First-principles data

conversion of adsorbed CH3CN and adsorbed oxygen into adsorbed CH2CN and adsorbed OH on Co(0001) | optB88-vdW//rev-vdW-DF2 (remark: the same calculation in rev-vdW-DF2 missed its lab check) | activation energy relative to the separately adsorbed reactants: 1.37 eV
C in Fd-3m, No. 227, complex of a substitutional Al impurity and a H interstitial, charge 0, Cs symmetry, local vibrational mode: the highest of 2, an asymmetric C-H-Al stretch | HSE06 at r2SCAN's lattice | harmonic frequency: 2891 cm⁻¹
MoP in P-6m2, free-standing 1.75 nm thick (0001) film, 11 atomic layers, both faces Mo-terminated, with 5.5 O atoms/nm² adsorbed in an ordered layer on the top face | r2SCAN | adsorption height of O relative to the highest film atom: 1.08 Å | shortest O(ads)–Mo interatomic distance: 2.01 Å
hydrogen interstitial embedded in the layer of an unsupported 2H-WS2 monolayer | r2SCAN+rVV10 (remark: the same atoms are lower as another defect; not checked against measurements) | binding energy of the free neutral atom to the sheet (positive if bound): 0.39 eV
neutral Ti atom interacting with a neutral As atom in vacuum, lowest electronic state identified | scalar-relativistic r2SCAN | energy of the HOMO with the atoms 0.6 Å apart: -4.01 eV | energy of the HOMO with the atoms 0.7 Å apart: -4.16 eV | energy of the HOMO with the atoms 0.8 Å apart: -4.53 eV | energy of the HOMO with the atoms 0.9 Å apart: -3.05 eV | energy of the HOMO with the atoms 1 Å apart: -3.57 eV | energy of the HOMO with the atoms 1.1 Å apart: -3.68 eV
non-crystalline Mo48Si12C40, liquid-quenched | LDA on PBEsol geometries (remark: some light atoms bonded to each other; a learned potential made the glass) | electronic density of states at the Fermi energy: 0.46 states/(eV atom)
adsorbed N(CH3)2 on the Si-terminated (111) surface of C54-phase TiSi2 at a preadsorbed Si coverage of 8.8 atoms nm⁻², lateral cell area: 1.82 nm² | r2SCAN+rVV10//rev-vdW-DF2 (remark: the same calculation in rev-vdW-DF2 missed its lab check on clean surfaces; the surface itself rearranges; the search may have missed a lower arrangement of the layer; the clean surface's cell may differ in width) | adsorption energy relative to that on the clean surface (positive = destabilized): -0.01 eV
α-cristobalite SiO2(101) surface with a single-silanol density of 4.9 nm⁻², reaction O-GaMe2* + H2O → O-GaMe(OH)* + CH4 (co-reactant's ligand exchange; following O-H* + GaMe3 → O-GaMe2* + CH4; the grafted Ga is bonded to one O and one OH of the surface), lateral cell area of 1.63 nm² | transition-state theory on r2SCAN+rVV10 (remark: this method missed its lab check on barriers) | log10 k (s⁻¹) for barrier crossing from the adsorbed state, 400 °C: 3.9